transition-state theory on r2SCAN+rVV10 run on amorphous-phase InGaZnO4, reaction In-O + NH3 → In-NH2 + H-O of one molecule with one In-O bond, at one 2.27 Å bond picked for a low product, with the attacked In bonded to 5 O, and the leaving O to 1 Ga, 2 Zn and 1 In at angles of 90°, 95° and 118° to the bond (remark: not checked against measurements; a learned potential made the glass; other bonds change too; may be several orders of magnitude too high; the search is unsure in glasses with a metal; the attacked bond doesn't fully break; includes a lasting rearrangement of the glass; no tunnelling or back reaction) finished: log10 per-bond rate (s⁻¹, equilibrated with 1 bar of gas, 25 °C) = -23.8
DD-RSH-CAM run on ordered In0.125Al0.875N (space group #8), Pd atom occupying an Al lattice site (PdAl), atomically ordered alloy, substitution at the 2a Wyckoff site, 4 neighbouring N atoms, average site–N distance 1.91 Å finished: zero-phonon line for electron capture in charge state 0 = 2.66 eV, lattice reorganization energy λ (e⁻ capture, initial q = 0) = 0.56 eV, mean energy of the phonons coupled to electron capture by a center of charge 0 = 82 meV, lower-bound Huang-Rhys factor for capture of an electron by the defect with charge 0 = 6.8, classical electron capture barrier for charge state 0 = 1.99 eV, PL peak position for radiative electron capture by the 0 charge state = 2.11 eV
ωB97M-V//ωB97X-D3(BJ) run on gas-phase oxygen transfer Ru(CH3)Cp(CO) + N2O → RuO(CH3)Cp(CO) + N2 (remark: this method missed its lab check on transition metals' reaction enthalpies) finished: enthalpy change of the reaction at 298 K = -151.0 kJ mol⁻¹, Gibbs free energy of reaction at 100 °C and 1 bar = -152.5 kJ mol⁻¹, Gibbs free energy of reaction at 200 °C and 1 bar = -153.2 kJ mol⁻¹, Gibbs free energy of reaction at 300 °C and 1 bar = -154.0 kJ mol⁻¹, Gibbs free energy of reaction at 400 °C and 1 bar = -154.8 kJ mol⁻¹
r2SCAN+rVV10 run on non-crystalline Ta2O5 with 4.7 surface OH per nm², reaction O-H* + O-Hf(NEtMe)3* → (O)2Hf(NEtMe)2* + HNEtMe (later ligand exchange; following O-H* + Hf(NEtMe)4 → O-Hf(NEtMe)3* + HNEtMe; the grafted Hf is bonded to one O and one OH of the surface), 1.27 nm² slab cell (remark: not checked against measurements; may be largely strain; one patch of a glass that a learned potential made) finished: reaction energy with products at infinite separation = -0.22 eV, reaction energy ΔE before by-product desorption, products adsorbed = -1.18 eV, energy required to desorb the gaseous product = 0.96 eV
LC-ωPBE-D3(BJ)/SMD//B3LYP-D4 run on the aqueous oxidation of the Si-H bond of SiH(SiH3)2-H (a cluster model of silicon) by HO2⁻, no further explicit waters, etchant at 1 mol/L, multistep oxidation (remark: this method missed its lab check; with so few waters the barrier may be far off) finished: effective activation Gibbs energy at 25 °C (maximum rise above the lowest preceding minimum, reactants included) = 78.5 kJ mol⁻¹, decadic logarithm of the Eyring–Polanyi rate per bond in s⁻¹ at 25 °C with etchant at 1 mol dm⁻³ = -1.0
DFT (r2SCAN) run on chlorine diffusion along the CSL heterointerface of Cu(111) and Ru(0001), 13:12 coincidence cell, rotation angle 16.1°, Ru strained by -2.7% and -2.7% (remark: this method missed its lab check; an idealized interface) finished: relative energy of substitutional Cl, referenced to the most stable Cl state there = 0.04 eV, energy difference between the substitutional Cl–vacancy pair on Cu sites and the most stable state of Cl there = 0.00 eV, ΔE of the Cl interstitial or interstitialcy vs. the most stable Cl configuration there = 1.39 eV
DD-PBE0 on r2SCAN geometries run on amorphous SiBCN with 8% H and one added Sb atom, EF at midgap (remark: not checked against measurements; the glass is a bond-switching model; the guest binds to a flaw of the glass in some cells; an electronic state is unsure) finished: most stable charge state = 0.00 e
r2SCAN + one-dimensional multiphonon theory with HSE06 coupling run on 4H-SiC (space group #186), complex formed by a C self-interstitial and a Cl atom occupying a C lattice site (C_i–Cl_C), at a hexagonal (h) C lattice site, total spin moment 1 μB in the 0 charge state and 0 μB in the -1 charge state (remark: it has rearranged away from the named sites; such values missed their lab check badly, and real capture can be far faster) finished: σn(T = 300 K) for direct multiphonon capture of an electron at a defect of charge 0 = 6.8e-15 cm²
LC-ωPBE-D3(BJ)/SMD//B3LYP-D4 run on NH3-assisted aqueous-phase reaction Ge(GeH3)2(OH)-GeH3 + H2O (Ge–Ge cleavage, Ge cluster model), with 3 extra explicit water molecules and 1 M etchant, via an associative route (remark: this method missed its lab check; ωB97M-V's barriers for Ge and SiGe are far above those from measured etch rates) finished: effective activation Gibbs energy at 25 °C (maximum rise above the lowest preceding minimum, reactants included) = 119.8 kJ mol⁻¹, decadic logarithm of the Eyring–Polanyi rate per bond in s⁻¹ at 25 °C with etchant at 1 mol dm⁻³ = -8.2
r2SCAN molecular dynamics run on H-passivated Si(110) (initially one H per top-layer Si) with HCl added at a coverage of 4.8 nm⁻², recoil ejection of SiHCl2 from the surface, SiHCl2 recoiling as a unit along the outward normal, bound to the surface by 1 Si–Si bond, its Si initially 1.91 Å below the uppermost atom, 1.25 nm² supercell at 0 K (remark: not checked against measurements) finished: estimated kinetic energy of outward center-of-mass motion of escaped SiHCl2 for a recoil of 5.129 eV = 0.02 eV, estimated kinetic energy of outward center-of-mass motion of escaped SiHCl2 for a recoil of 5.411 eV = 0.23 eV
r2SCAN+rVV10 run on bare Rh(111) following sulfur adsorption, 12.1 × 10¹⁴ cm⁻² S added, reaction H2S(g) → S(surface) + H2(g), lateral cell area of 0.75 nm² (remark: this method missed its lab check; a rebuilt layer, which a real surface needn't reach; r2SCAN+rVV10's magnetism here may be an artefact) finished: mean energy of reaction for building up this coverage from zero = -1.43 eV
hybrid DFT (HSE06) run on HfZrO4 (space group Pc), Sr on Hf's site, net spin 1 μB at charge +1 and 0 μB at charge 0 (remark: the same atoms are lower as another defect; the host itself traps this carrier about as well) finished: charge-state transition level (0/+) referenced to the VBM = 0.71 eV, charge-state transition level (0/+) under the CBM = 4.91 eV
RPBE//rev-vdW-DF2 run on splitting of surface-bound N(CH3)2 into adsorbed CH3NCH2 and one hydrogen adatom on the silicon-terminated (110) face of Mo3Si precovered with 8.9 carbon atoms per square nanometer, simulation cell of 1.35 nm² in the surface plane (remark: not checked against measurements; the surface itself rearranges; may include a further rebuilding of the surface) finished: reaction energy at infinite separation of the adsorbed species = 0.72 eV
r2SCAN on HSE06 geometries run on zinc blende Si0.5Ge0.5 (space group #216), complex formed by a missing Si atom and a Sn atom occupying a Ge lattice site (VSi–SnGe), an ordered alloy, charge +1, spin 1/2, about Cs symmetry, nucleus: Ge with 3 Si at 2.40 to 2.43 Å, with the most spin (remark: sensitive to the k-mesh) finished: net spin within the atom's Voronoi cell = 0.269 electrons
DFT (r2SCAN) run on sapphire (Al2O3), complex formed by a Mg atom occupying an Al lattice site and a Hf atom occupying an Al lattice site (MgAl–HfAl), lowest-energy structure taken separately for each charge (remark: not checked against measurements) finished: minimum principal component of the elastic dipole tensor for q = 0 (positive = expansive) = 20.1 eV, median of the three elastic dipole tensor eigenvalues for the defect with charge 0 (positive when the crystal tends to expand) = 22.7 eV, largest eigenvalue of the defect force-dipole tensor at charge 0 (positive when the defect expands the lattice) = 24.5 eV
r2SCAN ΔSCF on r2SCAN+rVV10 geometries run on clean, distorted cubic TaN(100) surface, surface N atom (bonded to 5 Ta, and to Ru of the adsorbate; 0.8 Å below the adsorbate-free surface's top heavy atom) beside intact adsorbed RuO4, at a coverage of 0.65/nm² (remark: its lab check passed, but had no case like this; the thin slab distorts; the surface is metastable, as it has a lower form; partly dissociated, with a bond stretched by over 18%; may be in another magnetic state; the slab is probably too thin, so it may be 0.4 eV off; a bond of the surface opens) finished: N 1s binding energy (referenced to the Fermi level, calibrated to one measured line) = 397.46 eV, N 1s relative binding energy (substrate line set to zero) = -0.97 eV, ΔBE_initial(N 1s) vs. substrate peak = -1.04 eV, final-state contribution to the N 1s core-level shift relative to the substrate peak = 0.07 eV
PBEsol on r2SCAN geometries run on NiSi (nickel silicide) (space group #62), vacancy-mediated migration of Hf, at a Ni lattice site with a paired Ni vacancy, cell axes ordered b < a < c (remark: not checked against measurements; an upper bound; activation energies built on it missed their lab check) finished: migration energy along [010] = 2.13 eV, upper-bound migration barrier for diffusion in the (001) plane = 2.81 eV, upper bound on the migration barrier for three-dimensional diffusion = 2.81 eV, peak energy of the highest impurity–vacancy exchange step, measured from the most strongly bound impurity–vacancy pair = 0.58 eV
r2SCAN+rVV10 run on α-cristobalite SiO2(101) with 4.9 single silanols per nm², band of the rock of CH3 bonded to C (mixed with the skeletal bend at N bonded to two C and Hf; Hf-N stretch of N bonded to two C and Hf; the 6th highest in wavenumber of 7 such; one mode per cell) at the reacting site after the step O-H* + Hf(NEt2)4 → O-Hf(NEt2)3* + HNEt2, 1.6 nm² cell (remark: such values missed their lab check in r2SCAN+rVV10; the product may have lower forms) finished: harmonic vibrational frequency = 559 cm-1, harmonic wavenumber ν̃ of the deuterated analogue (D instead of H) = 489 cm-1
LAK on r2SCAN geometries run on Ga2O3 with an amorphous structure, O atom (bonded to 3 Ga; 3.82 Å from the defect) at an O vacancy (charge 0; the missing O was bonded to 4 Ga; nearest metals Ga at 1.2 Å, Ga at 1.7 Å, Ga at 2.2 Å, Ga at 2.5 Å and Ga at 3.5 Å) (remark: such values missed their lab check; a learned potential made the glass) finished: ¹⁷O quadrupolar coupling constant C_Q = 4.59 MHz
r2SCAN with HSE06 band edges run on orthorhombic PbZrO3, Gd atom occupying a Pb lattice site (GdPb), 4h site, CN = 8 (O), d_avg = 2.73 Å (remark: the host's gap is unsure; the carriers probably lie mostly on the host's atoms; the carriers may be the host's own; this method missed its lab check; 4f levels left out) finished: charge-state transition level (-/+) referenced to the VBM = 3.59 eV, charge-state transition level (-/+) under the CBM = 0.27 eV
PBEsol on HSE06 geometries run on ferroelectric orthorhombic HfO2, complex formed by a Si atom occupying a Hf lattice site and a Sc atom occupying a Hf lattice site (SiHf–ScHf), charge -2, spin 1/2, about C1 symmetry, nucleus: Si with 3 O at 1.68 to 1.70 Å, part of the defect and with the most spin (remark: the electron may be partly the host's own; the isotropic part lacks core polarization) finished: Si-29 contact hyperfine constant = -1561 MHz, anisotropic ²⁹Si hyperfine constant b (A∥ = a + 2b) = -52.7 MHz
DFT (r2SCAN) run on interstitial H in amorphous In-Si oxide (In:Si = 14:1), charge -1, with H bonded to In at 1.74 Å, and 2.43 Å from the nearest O (remark: a learned potential made the glass; this method's wavenumbers just missed their lab check) finished: highest-frequency H vibrational mode (harmonic) = 1682 cm-1, Bader charge of H = -0.38 e
ωB97M-V/C-PCM//B3LYP-D4 with no outer waters run on reaction [Pb(H2O)6]²⁺ + HPO4²⁻ ⇌ [Pb(HPO4)(H2O)4] + 2 H2O in aqueous solution, ligand, in any protonation state: phosphate (remark: the same calculation in ωB97M-V/SMD missed its lab check) finished: log10 of the stability constant at 25 °C = 23.3
r2SCAN+rVV10 run on tetragonal (P42/nmc) HfO2 with Eu on 18.8% of the cation sites and compensating vacancies on 4.69% of the O sites, stress-free, one quasi-random Hf26Eu6O61 cell (remark: this method missed its lab check; the polar phase is strongly distorted; a more distorted form of the stress-free polar phase is lower; the tetragonal cell is distorted, and is tetragonal only on average; nearer to cubic than to tetragonal) finished: ΔE vs. Pca2_1 = -100.9 meV per formula unit